Calculated properties

[r2SCAN] Cu3ScO6 (Cmmm, No. 65): bulk modulus divided by modulus of rigidity = 2.43, compressional wave velocity = 7.45 km s⁻¹, v_t = 3.84 km s⁻¹, v_m = 4.30 km s⁻¹, Θ_D = 591 K, lower limit of lattice thermal conductivity = 1.8 W/m-K
[r2SCAN+rVV10] PbSbF7 (P-1, No. 2): bulk modulus divided by modulus of rigidity = 1.99, compressional wave velocity = 3.25 km s⁻¹, v_t = 1.78 km s⁻¹, v_m = 1.99 km s⁻¹, Θ_D = 248 K, lower limit of lattice thermal conductivity = 0.67 W/m-K
[r2SCAN] LaAu2O4 (C2/c, No. 15): bulk modulus divided by modulus of rigidity = 3.50, compressional wave velocity = 4.43 km s⁻¹, v_t = 2.02 km s⁻¹, v_m = 2.27 km s⁻¹, Θ_D = 280 K, lower limit of lattice thermal conductivity = 0.81 W/m-K
[r2SCAN] Y3Ni7B2 (P63/mmc) (remark: metallic, and in good metals electrons carry most of the heat): bulk modulus divided by modulus of rigidity = 2.01, compressional wave velocity = 5.75 km s⁻¹, v_t = 3.14 km s⁻¹, v_m = 3.50 km s⁻¹, Θ_D = 443 K, lower limit of lattice thermal conductivity = 1.2 W/m-K
[r2SCAN] Ca2LaCu2GaO7 (P1, No. 1): bulk modulus divided by modulus of rigidity = 2.12, compressional wave velocity = 6.15 km s⁻¹, v_t = 3.31 km s⁻¹, v_m = 3.70 km s⁻¹, Θ_D = 472 K, lower limit of lattice thermal conductivity = 1.3 W/m-K
[r2SCAN+U+rVV10] FeBr3 (R-3, No. 148): bulk modulus divided by modulus of rigidity = 1.66, compressional wave velocity = 2.73 km s⁻¹, v_t = 1.58 km s⁻¹, v_m = 1.75 km s⁻¹, Θ_D = 173 K, lower limit of lattice thermal conductivity = 0.36 W/m-K
[r2SCAN] LaRh6GeSi3 (P-6m2, No. 187) (remark: metallic, and in good metals electrons carry most of the heat): bulk modulus divided by modulus of rigidity = 2.29, compressional wave velocity = 5.93 km s⁻¹, v_t = 3.12 km s⁻¹, v_m = 3.48 km s⁻¹, Θ_D = 420 K, lower limit of lattice thermal conductivity = 1.1 W/m-K
[r2SCAN] Ga2S3 (P6122, No. 178): bulk modulus divided by modulus of rigidity = 1.56, compressional wave velocity = 4.53 km s⁻¹, v_t = 2.66 km s⁻¹, v_m = 2.95 km s⁻¹, Θ_D = 313 K, lower limit of lattice thermal conductivity = 0.70 W/m-K
[r2SCAN] Mg2PtAl (P63/mmc, No. 194) (remark: metallic, and in good metals electrons carry most of the heat): bulk modulus divided by modulus of rigidity = 1.72, compressional wave velocity = 5.21 km s⁻¹, v_t = 2.98 km s⁻¹, v_m = 3.31 km s⁻¹, Θ_D = 378 K, lower limit of lattice thermal conductivity = 0.91 W/m-K
[r2SCAN] ZrCrCo (Amm2) (remark: metallic, and in good metals electrons carry most of the heat): bulk modulus divided by modulus of rigidity = 2.31, compressional wave velocity = 4.86 km s⁻¹, v_t = 2.55 km s⁻¹, v_m = 2.85 km s⁻¹, Θ_D = 342 K, lower limit of lattice thermal conductivity = 0.90 W/m-K
[r2SCAN] Ti5RhPt2 (P-4m2) (remark: metallic, and in good metals electrons carry most of the heat): bulk modulus divided by modulus of rigidity = 2.33, compressional wave velocity = 5.49 km s⁻¹, v_t = 2.86 km s⁻¹, v_m = 3.20 km s⁻¹, Θ_D = 384 K, lower limit of lattice thermal conductivity = 1.0 W/m-K
[r2SCAN] BaAuF4 (I4/mcm, No. 140): bulk modulus divided by modulus of rigidity = 3.88, compressional wave velocity = 3.49 km s⁻¹, v_t = 1.53 km s⁻¹, v_m = 1.72 km s⁻¹, Θ_D = 195 K, lower limit of lattice thermal conductivity = 0.53 W/m-K
[r2SCAN] Sc3Zn4Ge2 (P-62m, No. 189) (remark: metallic, and in good metals electrons carry most of the heat): bulk modulus divided by modulus of rigidity = 1.40, compressional wave velocity = 5.67 km s⁻¹, v_t = 3.43 km s⁻¹, v_m = 3.79 km s⁻¹, Θ_D = 440 K, lower limit of lattice thermal conductivity = 1.1 W/m-K
[r2SCAN] Ca4PdO6 (R-3c, No. 167): bulk modulus divided by modulus of rigidity = 1.98, compressional wave velocity = 6.81 km s⁻¹, v_t = 3.74 km s⁻¹, v_m = 4.17 km s⁻¹, Θ_D = 533 K, lower limit of lattice thermal conductivity = 1.5 W/m-K
[r2SCAN] NbPt12Ga3 (P4/mmm, No. 123) (remark: metallic, and in good metals electrons carry most of the heat): bulk modulus divided by modulus of rigidity = 2.88, compressional wave velocity = 4.41 km s⁻¹, v_t = 2.15 km s⁻¹, v_m = 2.41 km s⁻¹, Θ_D = 290 K, lower limit of lattice thermal conductivity = 0.79 W/m-K
[r2SCAN] CuMn4InSe8 (F-43m, No. 216) (remark: metallic, and in good metals electrons carry most of the heat): bulk modulus divided by modulus of rigidity = 3.41, compressional wave velocity = 4.12 km s⁻¹, v_t = 1.89 km s⁻¹, v_m = 2.13 km s⁻¹, Θ_D = 226 K, lower limit of lattice thermal conductivity = 0.56 W/m-K
[r2SCAN] Nowotny–Juza LiMgAs: bulk modulus divided by modulus of rigidity = 1.24, compressional wave velocity = 5.91 km s⁻¹, v_t = 3.69 km s⁻¹, v_m = 4.06 km s⁻¹, Θ_D = 449 K, lower limit of lattice thermal conductivity = 1.0 W/m-K
[r2SCAN] Y2IrPdGa4 (Amm2) (remark: metallic, and in good metals electrons carry most of the heat): bulk modulus divided by modulus of rigidity = 2.25, compressional wave velocity = 4.53 km s⁻¹, v_t = 2.39 km s⁻¹, v_m = 2.67 km s⁻¹, Θ_D = 303 K, lower limit of lattice thermal conductivity = 0.75 W/m-K
[r2SCAN] BeO (P42/mnm, No. 136): bulk modulus divided by modulus of rigidity = 1.52, compressional wave velocity = 11.7 km s⁻¹, v_t = 6.92 km s⁻¹, v_m = 7.67 km s⁻¹, Θ_D = 1187 K, lower limit of lattice thermal conductivity = 3.8 W/m-K; vs expt.: BeO (P63mc): Debye temperature 1200 K (calorimetric, from low-temperature specific heat); BeO (wurtzite, P63mc): longitudinal speed of sound 12.157 km/s (298 K, Hill average from single-crystal constants, ultrasonic pulse), transverse speed of sound 7.411 km/s (298 K, Hill average from single-crystal constants, ultrasonic pulse)
[r2SCAN] YCrAl5 (P4/mmm, No. 123) (remark: metallic, and in good metals electrons carry most of the heat): bulk modulus divided by modulus of rigidity = 1.27, compressional wave velocity = 6.85 km s⁻¹, v_t = 4.25 km s⁻¹, v_m = 4.68 km s⁻¹, Θ_D = 526 K, lower limit of lattice thermal conductivity = 1.2 W/m-K
[r2SCAN+rVV10] Cs2ThCl6 (P-3m1, No. 164): bulk modulus divided by modulus of rigidity = 1.92, compressional wave velocity = 2.72 km s⁻¹, v_t = 1.51 km s⁻¹, v_m = 1.68 km s⁻¹, Θ_D = 157 K, lower limit of lattice thermal conductivity = 0.31 W/m-K
[r2SCAN] YMg2Pt4Al (R-3m, No. 166) (remark: metallic, and in good metals electrons carry most of the heat): bulk modulus divided by modulus of rigidity = 3.71, compressional wave velocity = 3.79 km s⁻¹, v_t = 1.69 km s⁻¹, v_m = 1.90 km s⁻¹, Θ_D = 221 K, lower limit of lattice thermal conductivity = 0.60 W/m-K
[r2SCAN] Y2Al2GeSi (Amm2) (remark: metallic, and in good metals electrons carry most of the heat): bulk modulus divided by modulus of rigidity = 1.39, compressional wave velocity = 6.20 km s⁻¹, v_t = 3.76 km s⁻¹, v_m = 4.15 km s⁻¹, Θ_D = 456 K, lower limit of lattice thermal conductivity = 1.0 W/m-K
[r2SCAN] RbLiO (Pnma): bulk modulus divided by modulus of rigidity = 2.59, compressional wave velocity = 3.83 km s⁻¹, v_t = 1.93 km s⁻¹, v_m = 2.17 km s⁻¹, Θ_D = 252 K, lower limit of lattice thermal conductivity = 0.65 W/m-K
[r2SCAN] Tb6Mn23 (Fm-3m, No. 225) (remark: metallic, and in good metals electrons carry most of the heat): bulk modulus divided by modulus of rigidity = 1.16, compressional wave velocity = 4.52 km s⁻¹, v_t = 2.86 km s⁻¹, v_m = 3.15 km s⁻¹, Θ_D = 359 K, lower limit of lattice thermal conductivity = 0.83 W/m-K
[r2SCAN+rVV10] Hg5SeS4 (P3m1, No. 156): bulk modulus divided by modulus of rigidity = 4.63, compressional wave velocity = 3.16 km s⁻¹, v_t = 1.29 km s⁻¹, v_m = 1.47 km s⁻¹, Θ_D = 147 K, lower limit of lattice thermal conductivity = 0.36 W/m-K
[r2SCAN] Mg5Rh (C2/m, No. 12) (remark: metallic, and in good metals electrons carry most of the heat): bulk modulus divided by modulus of rigidity = 1.56, compressional wave velocity = 5.42 km s⁻¹, v_t = 3.18 km s⁻¹, v_m = 3.53 km s⁻¹, Θ_D = 391 K, lower limit of lattice thermal conductivity = 0.91 W/m-K
[r2SCAN] Ba4Nb4O11 (Cmmm, No. 65) (remark: metallic, and in good metals electrons carry most of the heat): bulk modulus divided by modulus of rigidity = 1.84, compressional wave velocity = 6.48 km s⁻¹, v_t = 3.64 km s⁻¹, v_m = 4.05 km s⁻¹, Θ_D = 494 K, lower limit of lattice thermal conductivity = 1.3 W/m-K
[r2SCAN+rVV10] Ta2PtSe2S4 (C2/m, No. 12) (remark: metallic, and in good metals electrons carry most of the heat): bulk modulus divided by modulus of rigidity = 1.91, compressional wave velocity = 3.27 km s⁻¹, v_t = 1.82 km s⁻¹, v_m = 2.02 km s⁻¹, Θ_D = 221 K, lower limit of lattice thermal conductivity = 0.52 W/m-K
[r2SCAN] α-CuMoO4: bulk modulus divided by modulus of rigidity = 2.52, compressional wave velocity = 4.45 km s⁻¹, v_t = 2.27 km s⁻¹, v_m = 2.54 km s⁻¹, Θ_D = 311 K, lower limit of lattice thermal conductivity = 0.84 W/m-K
[r2SCAN] YRuAl11 (C2/m, No. 12) (remark: metallic, and in good metals electrons carry most of the heat): bulk modulus divided by modulus of rigidity = 1.99, compressional wave velocity = 6.77 km s⁻¹, v_t = 3.71 km s⁻¹, v_m = 4.14 km s⁻¹, Θ_D = 484 K, lower limit of lattice thermal conductivity = 1.2 W/m-K
[r2SCAN] La2Co3RuP4 (P-4m2, No. 115) (remark: metallic, and in good metals electrons carry most of the heat): bulk modulus divided by modulus of rigidity = 1.69, compressional wave velocity = 6.15 km s⁻¹, v_t = 3.53 km s⁻¹, v_m = 3.92 km s⁻¹, Θ_D = 470 K, lower limit of lattice thermal conductivity = 1.2 W/m-K